DFT results

crystal, symmetry, case, method, workfunction [eV]
Y2Ni2In, Cmmm, "(111) surface, no spin", r2SCAN, 3.59